| Crystal | Case | Functional | Remark | ²H quadrupole coupling constant C_Q [MHz] | Quadrupolar asymmetry |
|---|---|---|---|---|---|
| amorphous phase of InGaZnO4 (3 K/ps quench) | H atom (of a hydroxyl; nearest O at 0.974 and 2.20 Å; its O has In at 2.19 Å (which has 5 O), In at 2.19 Å (6 O), In at 2.30 Å (5 O)) at an O vacancy holding two H (charge +2; as one H on metal and a hydroxyl; the missing O was bonded to 2 In and 1 Zn; nearest metals In at 2.1 Å, Zn at 2.1 Å, In at 2.2 Å, Ga at 2.9 Å and Zn at 3.4 Å) | HSE06 on r2SCAN geometries | such values missed their lab check, which had only other elements; a learned potential made the glass | 0.277 | 0.05 |